Task: estimate the HSE06-D3(BJ)//r2SCAN+rVV10 with a ωB97M-V cluster correction result for the reaction O-AlMe2* + H2O2 → O-AlMe(OOH)* + CH4 (co-reactant's ligand exchange; following O-H* + AlMe3 → O-AlMe2* + CH4; the grafted Al is bonded to one O and one OH of the surface) on α-cristobalite SiO₂(101) surface with 4.9 single silanol groups/nm² (1.63 nm² cell) (remark: not checked against measurements; includes a rearrangement after desorption).
Answer: desorption energy of the gaseous product -0.15 eV